Calculated properties

Task: estimate the DFT (PBEsol) result for Ti at the Zr position (Ti(Zr)) in Al3Zr (space group C2/m) (sublattice concentration 1/8).
Answer: substitutional energy 0.49 eV

Q: What does DFT (PBE) give for Ga3InO6 (space group R3)?
A: The cell volume per atom is 10.8 Å³ per atom.

Q: What does r2SCAN+D3(BJ) give for a neutral missing Pt atom (v(Pt)) (next to 6 Te) in PtSTe (space group P-3m1) (24 atoms/cell)?
A: The mean radial shift ⟨Δr⟩ of the defect's first neighbours (negative if inward) is -0.098 Å and the displacement d_max of the most displaced host atom is 0.705 Å.

Q: What does r2SCAN meta-GGA give for a neutral missing In atom (v(In)) in CuPt-ordered GaInAs2 (space group R3m) (28 atoms/cell)?
A: The mean radial shift ⟨Δr⟩ of the defect's first neighbours (negative if inward) is -0.296 Å and the displacement d_max of the most displaced host atom is 0.428 Å.

Task: estimate the PBE+D3(BJ) result for a neutral missing Te atom (v(Te)) in HfTe2 (space group P-3m1) (27 atoms/cell).
Answer: mean radial shift ⟨Δr⟩ of the defect's first neighbours (negative if inward) 0.280 Å and displacement d_max of the most displaced host atom 0.284 Å

Q: What does DFT (PBEsol) give for a 2D sheet of BiSbSTe2?
A: The a-axis lattice constant is 4.168 Å, the average nearest-neighbor distance is 2.909 Å, the thickness d from the bottommost to the topmost atom is 7.167 Å and the average distance from S to its 3 nearest neighbors is 2.746 Å.

Q: What does PBE+D3(BJ) give for the (110) surface of InN (space group F-43m) (10.6 Å film)?
A: The E_vac − E_VBM is 5.20 eV.

Task: estimate the r2SCAN meta-GGA result for the NiFe2(110) surface (space group Cmme) (4.6 Å thin film) (remark: doubtful: it includes the strain energy of another functional's geometry).
Answer: specific surface energy 2.52 J/m2

Q: What does DFT-LDA give for Zr at the Sc position (Zr(Sc)) (site 2 of 2) in AlGaSc2O6 (space group R3) (sublattice concentration 1/8) (remark: doubtful: it includes the strain energy of another functional's geometry)?
A: The substitutional energy is 2.70 eV.

Task: estimate the DFT (PBE) result for the rhombohedral Ni3S2(0001) surface (7.0 Å thin film).
Answer: specific surface energy 1.40 J/m2

Q: What does DFT (PBE) give for Mn at the Si position (Mn(Si)) in Ge6SiC (space group P3m1) (sublattice concentration 1/4)?
A: The a-axis lattice constant is 3.835 Å, the c-axis lattice parameter is 12.86 Å, the avg. dopant–NN distance (4 neighbors) is 2.401 Å and the volume change per atom is 0.084 %.

Q: What does DFT-LDA give for Sn2AuLi (space group P-3m1)?
A: The elastic-constant Debye temperature TD is 174.3 K.

Task: estimate the r2SCAN+D4 result for B12AsP (space group R3m) (remark: doubtful).
Answer: hole effective mass mh* harmonically averaged over directions 0.593 m_0

Task: estimate the DFT (PBE) result for the rock salt ZrC(001) surface (space group Fm-3m) (11.8 Å thin film).
Answer: theoretical band gap Eg 0.00 eV

Q: What does DFT (PBEsol) give for Ta3Nb3Sn2 (space group Pmm2)?
A: The cell volume per atom is 18.2 Å³ per atom.

Q: What does DFT (PBE) give for Nb2AsP (space group Cm)?
A: The E_form is -0.86 eV/atom.